First-principles data

At the PBEsol + a wind-force scattering model level, the jump of one host Re atom into a neighboring Re vacancy in Re2Al in I4/mmm (2.98 Å jump with fractional vector -1, 0, 0) (remark: the same calculation in r2SCAN missed its lab check; its sign is often wrong in transition metals) shows an electron-wind parameter K = ρZ_wind for I ∥ jump vector, counted negative when the wind drives the atom along the electron flow of -164 μΩ-cm.
According to RPBE + a wind-force scattering model, the vacancy-mediated Ru self-diffusion jump in Al3 Ru2 in #139 (3.08 Å jump with fractional vector 0, -1, 0) (remark: the same calculation in r2SCAN missed its lab check; its sign is often wrong in transition metals) has an electron-wind parameter K = ρZ_wind for I ∥ jump vector, counted negative when the wind drives the atom along the electron flow of -549 μΩ-cm.